DFT results

According to r2SCAN meta-GGA, C(Si)–P(Si) in beta-trisilicon tetranitride (charge -1, C1 symmetry, local vibrational mode: the 4th highest of 5, in a phonon gap) has a share of the mode's kinetic energy (on a nearby Si) of 0.19, a share of the mode's kinetic energy (on an N 1.54 Å from the defect's P) of 0.17, a share of the mode's kinetic energy (on an N 1.68 Å from the defect's P) of 0.17, a share of the mode's kinetic energy (on the defect's P) of 0.10, a share of the mode's kinetic energy (on an N 1.69 Å from the defect's P) of 0.03 and a share of the mode's kinetic energy (on an N 1.70 Å from the defect's P) of 0.03. According to DFT-LDA, antipolar o-HfO2 (Pbca) with 9.38% Be cation substitution compensated by 4.69% vacancies on the O sublattice (0 GPa, Hf29Be3O61 quasirandom supercell, single configuration) (remark: not checked against measurements; the polar phase is strongly distorted; a more distorted form of the stress-free polar phase is lower) has an energy relative to the polar Pca21 phase of -11.4 meV per formula unit. According to rev-vdW-DF2, surface-bound Al(CH3) on the (211) facet of iridium (lateral cell area: 1.09 nm²) has a work function (5.5 per nm²) of 4.80 eV, a mean Bader charge per adsorbate (5.5 per nm²) of 1.34 e, a work function (6.4 per nm²) of 4.75 eV, a mean Bader charge per adsorbate (6.4 per nm²) of 1.34 e, a work function (8.2 per nm²) of 4.40 eV and a mean Bader charge per adsorbate (8.2 per nm²) of 1.32 e. At the HSE06 on r2SCAN geometries level, a Ga atom (bonded to 4 O; 3.90 Å from the defect) at an O vacancy (charge +2; the missing O was bonded to 2 In and 1 Zn; nearest metals In at 2.0 Å, In at 2.1 Å, Zn at 2.3 Å, Ga at 3.1 Å and Zn at 3.2 Å) in underdense amorphous InGaZnO4 of density 5.24 g/cm³ (remark: such values missed their lab check; a learned potential made the glass; includes a lasting rearrangement of the glass) shows a quadrupole coupling C_Q of ⁷¹Ga of 25.5 MHz. According to r2SCAN with HSE06 band edges, Ga on Nb's site in ferroelectric LiNbO3 (space group R3c) (remark: a further charge may be stable) has a lowest stable charge of -2 e. At the PBEsol (partly with r2SCAN force constants) + T-matrix and Boltzmann transport level, Li on Sn's site in rutile SnO2 (space group P42/mnm) (charge -3, no free-carrier scattering, 1e20 defects/cm³, averaged over directions) (remark: the same calculation in r2SCAN missed its lab check on dopants that give free carriers; the defect's scattering is probably a little low) shows a reduction of the lattice thermal conductivity at 300 K of 35 % and an added thermal resistivity at 300 K of 14 m K/kW. According to HSE06 hybrid DFT, Tm-doped monoclinic HfO2 (P21/c) with Tm on 12.5% of cation sites and charge-compensating vacancies on 3.12% of O sites (0 GPa, Hf28Tm4O62 quasirandom supercell, single configuration) (remark: not checked against measurements; 4f levels left out) has a calculated band gap (counting any defect levels) of 5.27 eV. According to optB88-vdW//rev-vdW-DF2, adsorbed SiCl on silicon-terminated MoSi2(10-11) (hexagonal polymorph) (remark: the same calculation in rev-vdW-DF2 missed its lab check) has a formation energy (against SiH4(g), HCl(g) and H2(g)) of -1.61 eV.